tetragonal barium metatitanate in #99, point defect Cd_Ba by DD-RSH-CAM (remark: the perfect host is probably unstable at 0 K) => closest cadmium–oxygen distance, charge state +2 2.32 Å, displacement of Cd from the lattice site in charge state +2 0.55 Å, closest cadmium–oxygen distance, charge state 0 2.28 Å, displacement of Cd from the lattice site in charge state 0 0.67 Å